We ran r2SCAN+rVV10 on a surface O atom (bonded to 2 Ti, and to Al of the adsorbate; level with the adsorbate-free surface's top heavy atom; one of 2 alike) beside the adsorbed product of the step AlMe3 → AlMe2* + Me* on clean rutile TiO$_2$(110) (adsorbate coverage of 0.87 per nm²) (remark: the product may have lower forms) and found that its shortest bond length O-Ti is 1.90 Å, its longest bond length O-Ti is 2.00 Å and its bond length O-Al (to the adsorbate) is 1.87 Å.